Compound & Symmetry & Case & measured & Functional & Remark & Result \\
\hline
magnesium nickel oxide MgNi4O8 & R-3m & - & - & r²SCAN+U & - & modulus of rigidity (G) 74 GPa; Young's modulus E 183 GPa \\
NaAl(CN2)2 & Pbcn & - & - & B3LYP & - & calculated bandgap 5.3 eV \\
tin molybdenum oxide SnMoO4 & Cmmm & - & - & r2SCAN & - & density 6.52 g/cc; formation energy with respect to competing phases 98 meV/atom; E_coh per atom 5.27 eV/atom \\
palladium uranium sulfide PdUS2 & P21/c & - & - & r2SCAN & the magnetic order is undecided & maximum local magnetic moment 2.03 Bohr magnetons; volume magnetization μ_0M 0.00 T; magnetic energy difference ΔE = E_other − E_FM (lowest-energy other order) -1 meV per magnetic atom \\
Nd-Th compound Nd3Th & R-3m & - & - & r2SCAN & - & r2SCAN logarithmically averaged phonon energy ħω_log 7.4 meV; clean-limit London penetration depth (r2SCAN) 75 nm; r2SCAN superconducting coherence length in the clean limit 36 nm; relative spread of the superconducting gap Δ_k across the Fermi surface in r2SCAN 17 %; r2SCAN product λ⟨ω²⟩ of EPC constant and mean square phonon frequency 74 meV² \\
VP2O6 & C2/c & - & - & r²SCAN+U & - & formation energy from the elements -2.4 eV/atom \\
ordered Mg0.8Cd0.2Zn3Cu3Ag(10-11) surface & R-3m & - & - & r2SCAN & - & specific surface energy 1.2 J/m² \\
Al2Si7C7N2 & Pmn21 & - & - & HSE06 & - & smallest HSE06 direct gap between the first and second conduction bands near the band edge (up to 5 eV) 0.00 eV \\
BaGe4O9 & P321 & - & BaGe4O9 (hexagonal): density 5.09 g/cm³ & HSE06 & - & calculated E_g (direct) 5.22 eV; density 5.08 g/cc; formation energy with respect to competing phases -44 meV/atom \\
Sc2NaPS2 & R-3m & - & - & HSE06 & - & calculated bandgap 0.9 eV \\
CsLu2TaO6 & C2/m & - & - & r²SCANh & - & formation energy from the elements -3.3 eV/atom \\
Ag2HgGeTeSe3 & Cm & - & - & Meep, on r²SCAN+rVV10 & - & WGP extinction ratio at 365 nm 18.5 dB; WGP transmission T (λ = 365 nm) 71 % \\
ZnGeAs2 & P-42c & start: HSE06 & - & G0W0 from HSE06 with spin-orbit coupling & - & class margin from G₀W₀ quasiparticle energies 0.65 eV; E_inv (G0W0, negative for inverted bands) 0.65 eV \\
barium telluride BaTe3 & P-421m & temperature: 300 & - & Boltzmann equation in r²SCAN+rVV10 & - & r2SCAN BTE lattice thermal conductivity at 300 K, averaged over x, y and z 0.84 W/m-K; minimum over directions of the lattice thermal conductivity κ_l at 300 K from r2SCAN Boltzmann transport 0.77 W/m-K; anisotropy factor κ_lat(max)/κ_lat(min) at T = 300 K from the BTE with the r2SCAN meta-GGA 1.25; average relative linewidth ⟨Γ/ω⟩ at 300 K from the r2SCAN phonon Boltzmann equation 2.87 %; off-diagonal share of the lattice thermal conductivity at 300 K from r2SCAN Boltzmann transport 10.43 % \\
Zn-Al compound ZnAl5 & P63/mmc & wavelength: 633, thickness: 10 & - & PBEsol, for the best-conducting or the mean polarisation & - & lowest plasmon energy for the most conductive or the average polarisation 15.19 eV \\
scheelite ZrGeO4 & - & - & - & HSE06 & - & net magnetic moment μ 0.0 μ_B/atom \\
Ba-Ca compound BaCa2 & I4/mmm & - & - & r2SCAN & - & cell volume per atom 51 Å³/atom \\
Na2TaN2 & R-3m & - & - & r²SCAN+rVV10, for the best-conducting or the mean polarisation & - & lowest plasmon energy for the most conductive or the average polarisation 1.61 eV \\
lanthanum chromium oxide LaCr3O6 & C2/m & - & - & r²SCAN+U & - & net magnetic moment μ 0.0 μ_B/atom \\
Rb2WOF6 & Cm & - & - & the Bethe-Salpeter equation for an X-ray absorption spectrum (on r²SCAN's bands) & - & Bethe–Salpeter O 1s photoabsorption cross section at the lowest-energy peak 5.08 Mb \\
Ti2CaO2N2 & R-3m & - & - & r2SCAN & - & density 3.76 g/cc; formation energy with respect to competing phases 34 meV/atom; E_coh per atom 6.32 eV/atom \\
PtGe2O6 & P42/mnm & - & - & HSE06 & - & calculated bandgap 3.4 eV \\
SrAl2O7B2 & P-6 & - & - & r²SCAN, of the electrons alone, at long wavelengths & - & refractive index anisotropy (Δn) 0.064; refr. index 1.538 \\
BeHfN2 & R-3m & (01-12) surface & - & r2SCAN & - & IP 5.0 eV \\